Calculated properties

Crystal	Theory	Remark	Result	experiment
LaLuO3 (100) [Pnma] on top of ML WSe2	r2SCAN+rVV10	an idealized interface; this method failed its lab check	inverse interface capacitance with frozen ions 6.9 m²/F; added equivalent oxide thickness with frozen ions 2.4 Å	-
Dy2O3 (110) [Ia-3] on top of GaSb (110) [F-43m]	r2SCAN+rVV10	-	work of separation 0.58 J/m²; shortest distance across 1.88 Å; interface dipole -1.32 eV	-
HfOs on AlN(0001)	r2SCAN meta-GGA	-	interface energy 2.55 J/m²	-
Ag (111)–V-terminated VB2 (0001) interface	r2SCAN+rVV10	-	work of separation 3.24 J/m²; work of adhesion (at most twice the metal's surface energy) 2.48 J/m²; contact angle 0 degrees; spacing 2.23 Å	-
V(110) on Hf-ended SrHfO3(101) (orthorhombic perovskite structure)	r2SCAN+rVV10 with HSE06 band edges	-	electron barrier 1.66 eV	-
ML α-In2Se3 (tetrahedral In down)/In (001)	r2SCAN+rVV10 with HSE06 band edges	this method failed a lab check: a barrier's change between two contacts, against spectra	electron barrier 0.129 eV; hole barrier 1.409 eV	-
interface of MgSe0.1875S0.8125 with Al0.75In0.25As grown on GaAs(110)	HSE06 with spin–orbit coupling	-	hole barrier from the first layer into the second -2.277 eV; computed first layer's gap 4.115 eV; computed second layer's gap 1.662 eV	-
La (0001) [P63/mmc] on top of CrB4 (001) [Pnnm]	r2SCAN+rVV10	-	work of separation 3.43 J/m²; shortest distance across 2.53 Å; contact potential -1.42 eV	-
TiAl (101)–RuO2 (110) interface	r2SCAN+rVV10	this method failed its lab check	work of separation 4.38 J/m²; work of adhesion (at most twice the metal's surface energy) 4.09 J/m²; contact angle 0 degrees	-
F-43m SiC(110) on Fm-3m SrO(100)	r2SCAN+rVV10 with HSE06 band edges	-	valence offset (film less substrate) 0.18 eV; conduction offset (film less substrate) -2.37 eV	-
amorphous AlDyO3 on 4H-SiC	dielectric-dependent PBE0	a learned potential made the glass; 4f levels left out	computed insulator gap 6.302 eV	-
a-SiO2/largely crystalline HfO2 with a layer of (Mo,In)O_x, Mo:In = 75:25	r2SCAN meta-GGA	a learned potential made the glass	threshold shift -0.289 V; added thickness 4.026 Å; energy per cation from its crystalline oxide -0.052 eV	-
SrTiO3 (100) [Pm-3m] on top of Cu2ZnGeSe4 (001) [I-42m]	r2SCAN+rVV10	-	work of separation 0.92 J/m²; shortest distance across 1.91 Å; interface dipole 0.04 eV	-
Ni3Se2 (10-11) [R32] on top of YF3 (010) [Pnma]	r2SCAN+rVV10	-	shortest distance across 2.28 Å; interface dipole 0.46 eV	-
ML PtSe2/Bi (01-12)	r2SCAN+rVV10	-	unrelaxed work of separation 0.409 J/m²; work function of the contact 4.165 eV; change of vacuum level on adding the sheet 0.575 eV	-
MoSi2 on Si(110), with segregated Ti	r2SCAN meta-GGA	-	interface energy 1.19 J/m²	-
AgTa–a-HfO2 interface	r2SCAN meta-GGA	a learned potential made the glass	work function of the parted electrode 3.928 eV; unrelaxed work of separation 0.927 J/m²	-
PbSe (110) [Fm-3m] covered by La2Hf2O7 (110) [Fd-3m]	r2SCAN+rVV10 with HSE06 band edges	-	valence offset (film less substrate) -2.47 eV	-
Y2C (0001) [R-3m] on top of GeTe (111) [Fm-3m]	r2SCAN+rVV10	-	shortest distance across 2.98 Å; interface dipole -0.43 eV	-
Pb (111)–graphite-structured C (0001) interface	r2SCAN+rVV10	this method failed its lab check	work of separation 0.41 J/m²; work of adhesion (at most twice the metal's surface energy) 0.41 J/m²; contact angle 96 degrees	Pb on C (graphite): work of adhesion 0.075 J/m² (liquid metal, contact angle)
RuAl (110)–BaSO4 (001) interface	r2SCAN+rVV10	this method failed its lab check	work of separation 0.52 J/m²; work of adhesion (at most twice the metal's surface energy) 0.52 J/m²; contact angle 144 degrees	-
CdS (100) [F-43m] on top of CdSe (100) [F-43m], fit 4	r2SCAN+rVV10	-	work of separation 1.86 J/m²; shortest distance across 2.55 Å; interface dipole 0.17 eV	-
O-terminated diamond (111) contacted by NiSb	r2SCAN with HSE06 band edges	this method failed its lab check	electron barrier 4.21 eV; hole barrier 1.08 eV	-
β-Al0.75In0.25GaO3/β-Al0.5In0.25Ga1.25O3 on β-Ga2O3(−201)	a dielectric-dependent hybrid with spin–orbit coupling	this method failed a lab check: barrier for holes	hole barrier from the first layer into the second -0.103 eV	-
CaSc2O4 (001) [Pnma] covered by BeTe (110) [F-43m]	r2SCAN+rVV10 with HSE06 band edges	-	valence offset (film less substrate) 2.93 eV; conduction offset (film less substrate) 0.11 eV	-
Fdd2 Ag2O3(010) on I41/a BaWO4(101)	r2SCAN+rVV10	-	work of separation 1.25 J/m²; shortest distance across 2.13 Å; interface dipole 2.28 eV	-
GaS/ZrSe2 vdW heterojunction	r2SCAN+rVV10 with HSE06 band edges	this method failed a lab check: barrier for holes	hole barrier from the lower sheet into the upper 0.845 eV	-
crystalline Os3Au–a-ZrO2 interface, interfacial oxygen 4.5 nm⁻²	r2SCAN meta-GGA	a learned potential made the glass; this method failed its lab check	effective work function 5.171 eV	-
largely disordered La3W on amorphous HfO2	r2SCAN meta-GGA	a learned potential made the glass; this method failed its lab check	effective work function 3.367 eV	-
SnSe2 (0001) [P-3m1] on top of Ca4P2O (001) [I4/mmm]	r2SCAN+rVV10	-	work of separation 0.64 J/m²; shortest distance across 2.99 Å; interface dipole 1.65 eV	-
Co (0001)–ReO3 (110) interface	r2SCAN+rVV10	-	spacing 1.15 Å	-
R-3c Ga2O3(0001) on Fm-3m Pd(111)	r2SCAN+rVV10	this method missed its lab check	electronic permittivity of the film along the normal 3.94	-